* LiNbO3-type ZnTiO3 (R3c): HSE computed direct gap Eg,dir 4.650 eV [measured: ZnTiO3 (R-3): band gap 3.06 eV]
* Ga2AsBi (R3m): PBEsol+D3(BJ) density of states within about 0.2 eV of the Fermi energy 0.114 states/eV per atom
* LiTaF6 (C2/m): DD-PBE0+SOC computed Eg 12.0 eV
* InGa2Al2As5 (R3m): r²SCAN computed Eg 0.9 eV
* Ga3N2Sb (Cm): HSE atomic volume 16 A^3/atom
* HfNiSi2 (P4/nmm): PET-OMat-S (machine-learned potential) bulk modulus K 141 GPa
* Al6As5Sb (P-4m2): HSE (remark: doubtful) directional harmonic mean hole mass ⟨1/mh*⟩⁻¹ 0.293 mₑ
* Ti2NiAl3 (P3m1): PET-OMat-S (machine-learned potential) atomic volume 15 A^3/atom
* NbRh2Al3 (P4/mmm): LDA stiffness matrix element C33 261.7 GPa, stiffness matrix element C44 126.7 GPa, Poisson's ratio (Hill) 0.291, polycrystalline longitudinal elastic wave velocity vl 6.558 km s⁻¹, polycrystalline transverse sound velocity 3.560 km s⁻¹, Debye characteristic temperature from elastic data 490.8 K
* Ba2CaAl2As4 (C2/m): HSE03 computed direct gap Eg,dir 0.779 eV
* BaMgB2O5 (C2), -1% (100) biaxial strain: r²SCAN (remark: without LO-TO splitting) highest-frequency Γ mode without LO–TO splitting 1383 1/cm
* ScAuAg (I4mm): LDA density of states within about 0.4 eV of the Fermi energy 0.379 states/eV per atom